Simulation summary

periclase (magnesium oxide), titanium–fluorine complex ($\mathrm{Ti_{Mg}}$–$\mathrm{F_{O}}$), charge 0, spin 3/2, about Cs symmetry, nucleus: O with 6 Mg at 2.10 to 2.13 Å, 3.58 Å from the atom with the most spin, mean of 2 alike by HSE06 hybrid DFT → isotropic hyperfine interaction with the oxygen-17 nucleus -4.41 MHz, axial component of the ¹⁷O hyperfine tensor, (A∥ − A$_{iso}$)/2 -0.47 MHz, ¹⁷O quadrupole coupling constant 0.39 MHz, asymmetry parameter η 0.35, net spin within the atom's Voronoi cell 0.010 electrons, l = 0 projected spin population in the atom's PAW sphere 0.001 electrons
baddeleyite-type hafnium oxide, lanthanum–lanthanum complex ($\mathrm{La_{Hf}}$–$\mathrm{La_{Hf}}$), charge -1, spin 1/2, about C1 symmetry, nucleus: O with 3 Hf at 2.06 to 2.13 Å, 2.51 Å from the atom with the most spin by HSE06 hybrid DFT (remark: this charge is never the stable one) → isotropic hyperfine interaction with the oxygen-17 nucleus -18.1 MHz, axial component of the ¹⁷O hyperfine tensor, (A∥ − A$_{iso}$)/2 -13.5 MHz, net spin within the atom's Voronoi cell 0.078 electrons, l = 0 projected spin population in the atom's PAW sphere 0.003 electrons, net p-electron spin within the atom's projector augmented-wave sphere 0.069 electrons
rutile titanium dioxide, gallium–aluminum complex ($\mathrm{Ga_{Ti}}$–$\mathrm{Al_{Ti}}$), charge -1, spin 1/2, about C1 symmetry, nucleus: O with 3 Ti at 1.94 to 1.98 Å, 2.73 Å from the atom with the most spin, mean of 2 alike by DD-PBE0 on HSE06 geometries (remark: this charge is never the stable one) → isotropic hyperfine interaction with the oxygen-17 nucleus -2.77 MHz, axial component of the ¹⁷O hyperfine tensor, (A∥ − A$_{iso}$)/2 -4.36 MHz, ¹⁷O quadrupole coupling constant 1.63 MHz, net spin within the atom's Voronoi cell 0.024 electrons
monoclinic zirconia in P2$_{1}$/c, no. 14, substitutional ruthenium impurity at the zirconium site, charge -3, spin 1/2, about C1 symmetry, nucleus: O with 1 Ru at 1.98 Å and 2 Zr at 1.98 to 2.08 Å, 1.98 Å from the atom with the most spin by HSE06 hybrid DFT (remark: this charge is never the stable one) → isotropic hyperfine interaction with the oxygen-17 nucleus -1.62 MHz, axial component of the ¹⁷O hyperfine tensor, (A∥ − A$_{iso}$)/2 -9.23 MHz, ¹⁷O quadrupole coupling constant -2.11 MHz, asymmetry parameter η 0.42, net spin within the atom's Voronoi cell 0.060 electrons, net p-electron spin within the atom's projector augmented-wave sphere 0.034 electrons
β-gallium oxide, magnesium–indium complex ($\mathrm{Mg_{Ga}}$–$\mathrm{In_{Ga}}$), charge 0, spin 1/2, on the Ga site with 6 O at a mean 2.00 Å and the Ga site with 6 O at a mean 2.00 Å, about C1 symmetry, nucleus: O with 2 Ga at 1.91 to 2.09 Å and 1 Mg at 2.13 Å, with the most spin by PBEsol on HSE06 geometries → isotropic hyperfine interaction with the oxygen-17 nucleus -21.4 MHz, axial component of the ¹⁷O hyperfine tensor, (A∥ − A$_{iso}$)/2 -76.0 MHz, ¹⁷O quadrupole coupling constant -6.21 MHz, net spin within the atom's Voronoi cell 0.522 electrons
alpha-quartz silica in P3$_{2}$21, no. 154, substitutional technetium impurity at the silicon site, charge +1, spin 1, about C2 symmetry, nucleus: O with 2 Si at 1.60 to 1.62 Å, 3.98 Å from the atom with the most spin, mean of 2 alike by PBEsol on HSE06 geometries → isotropic hyperfine interaction with the oxygen-17 nucleus -0.45 MHz, axial component of the ¹⁷O hyperfine tensor, (A∥ − A$_{iso}$)/2 -0.50 MHz, ¹⁷O quadrupole coupling constant -5.12 MHz, net spin within the atom's Voronoi cell 0.005 electrons
sapphire (alumina), magnesium–carbon complex ($\mathrm{Mg_{Al}}$–$\mathrm{C_{Al}}$), charge +1, spin 1/2, about C1 symmetry, nucleus: O with 4 Al at 1.87 to 2.02 Å, 2.49 Å from the atom with the most spin by HSE06 hybrid DFT → isotropic hyperfine interaction with the oxygen-17 nucleus -18.1 MHz, axial component of the ¹⁷O hyperfine tensor, (A∥ − A$_{iso}$)/2 -18.8 MHz, ¹⁷O quadrupole coupling constant 0.93 MHz, asymmetry parameter η 0.88, net spin within the atom's Voronoi cell 0.105 electrons, l = 0 projected spin population in the atom's PAW sphere 0.003 electrons
rutile tin dioxide, substitutional cobalt impurity at the tin site, charge -1, spin 2, about D2h symmetry, nucleus: O with 3 Sn at 2.06 to 2.07 Å, 4.65 Å from the atom with the most spin, mean of 2 alike by HSE06 hybrid DFT → isotropic hyperfine interaction with the oxygen-17 nucleus -1.55 MHz, axial component of the ¹⁷O hyperfine tensor, (A∥ − A$_{iso}$)/2 -0.40 MHz, ¹⁷O quadrupole coupling constant 6.60 MHz, asymmetry parameter η 0.19, net spin within the atom's Voronoi cell 0.008 electrons, l = 0 projected spin population in the atom's PAW sphere 0.001 electrons
ordered Hf$_{0.5}$Zr$_{0.5}$O$_{2}$ in Pc, no. 7, gallium–aluminum complex ($\mathrm{Ga_{Hf}}$–$\mathrm{Al_{Zr}}$), polar orthorhombic phase, Hf and Zr in alternate (001) planes, charge -1, spin 1/2, about C1 symmetry, nucleus: O with 1 Al at 1.95 Å and 1 Zr at 2.42 Å, with the most spin by DD-PBE0 on HSE06 geometries (remark: this charge is never the stable one) → isotropic hyperfine interaction with the oxygen-17 nucleus -48.4 MHz, axial component of the ¹⁷O hyperfine tensor, (A∥ − A$_{iso}$)/2 -127 MHz, ¹⁷O quadrupole coupling constant -13.8 MHz, net spin within the atom's Voronoi cell 0.855 electrons
HfSiO$_{4}$ (hafnium silicate) in I4$_{1}$/amd, no. 141, titanium–aluminum complex ($\mathrm{Ti_{Hf}}$–$\mathrm{Al_{Si}}$), charge +2, spin 3/2, about C1 symmetry, nucleus: O with 1 Al at 1.79 Å and 1 Ti at 1.97 Å, 2.81 Å from the atom with the most spin by HSE06 hybrid DFT → isotropic hyperfine interaction with the oxygen-17 nucleus -24.9 MHz, axial component of the ¹⁷O hyperfine tensor, (A∥ − A$_{iso}$)/2 -32.6 MHz, ¹⁷O quadrupole coupling constant -9.84 MHz, asymmetry parameter η 0.50, net spin within the atom's Voronoi cell 0.700 electrons, l = 0 projected spin population in the atom's PAW sphere 0.014 electrons
cubic Y2O3 in Ia-3, Al on Y's site next to interstitial O, charge +1, spin 1/2, on the Y site with 6 O at a mean 2.28 Å, about C1 symmetry, nucleus: O with 3 Y at 2.25 to 2.34 Å and 1 O at 2.52 Å, with the most spin by r2SCAN on HSE06 geometries (remark: this charge is never the stable one; in a test radical the isotropic part was over 25% off the all-electron value) → isotropic hyperfine interaction with the oxygen-17 nucleus -79.8 MHz, axial component of the ¹⁷O hyperfine tensor, (A∥ − A$_{iso}$)/2 -102 MHz
hexagonal lanthanum oxide in P$\bar{3}$m1, no. 164, substitutional copper impurity at the lanthanum site, charge -1, spin 1/2, about Cs symmetry, nucleus: O with 1 Cu at 1.93 Å and 3 La at 2.37 to 2.49 Å, 1.93 Å from the atom with the most spin, mean of 2 alike by PBEsol on HSE06 geometries → isotropic hyperfine interaction with the oxygen-17 nucleus -26.8 MHz, axial component of the ¹⁷O hyperfine tensor, (A∥ − A$_{iso}$)/2 -14.2 MHz, ¹⁷O quadrupole coupling constant -3.65 MHz, net spin within the atom's Voronoi cell 0.090 electrons
wurtzite aluminum nitride, titanium–oxygen complex ($\mathrm{Ti_{Al}}$–$\mathrm{O_{N}}$), charge +1, spin 1/2, about Cs symmetry, nucleus: O with 3 Al at 1.90 to 1.93 Å and 1 Ti at 2.10 Å, part of the defect, 2.1 Å from the atom with the most spin by PBEsol on HSE06 geometries → isotropic hyperfine interaction with the oxygen-17 nucleus -1.43 MHz, axial component of the ¹⁷O hyperfine tensor, (A∥ − A$_{iso}$)/2 -3.80 MHz, ¹⁷O quadrupole coupling constant 1.06 MHz, net spin within the atom's Voronoi cell 0.039 electrons
bixbyite In2O3 in Ia-3, Co on In's site, charge -1, spin 3/2, on the In site with 6 O at a mean 2.19 Å, about C2 symmetry, nucleus: O with 3 In at 2.11 to 2.19 Å and 1 Co at 2.21 Å, 2.21 Å from the atom with the most spin, mean of 2 alike by PBEsol on HSE06 geometries → isotropic hyperfine interaction with the oxygen-17 nucleus -11.5 MHz, axial component of the ¹⁷O hyperfine tensor, (A∥ − A$_{iso}$)/2 -3.41 MHz, ¹⁷O quadrupole coupling constant -1.38 MHz, net spin within the atom's Voronoi cell 0.067 electrons
antiferrodistortive strontium titanate, substitutional palladium impurity at the titanium site, charge -1, spin 1/2, about C1 symmetry, nucleus: O with 1 Ti at 1.93 Å, 1 Pd at 2.00 Å and 4 Sr at 2.65 to 2.83 Å, 2.0 Å from the atom with the most spin by DD-PBE0 on HSE06 geometries (remark: some of the distortion may be the host's own) → isotropic hyperfine interaction with the oxygen-17 nucleus -19.4 MHz, axial component of the ¹⁷O hyperfine tensor, (A∥ − A$_{iso}$)/2 -3.90 MHz, ¹⁷O quadrupole coupling constant -5.81 MHz, net spin within the atom's Voronoi cell 0.020 electrons